Computed values

Q: What does PBEsol+D3 give for the BeCdSe₂ (010) surface in Pmc2₁ (thickness t = 20.9 Å)?
A: The valence band maximum below the vacuum level is 5.45 eV.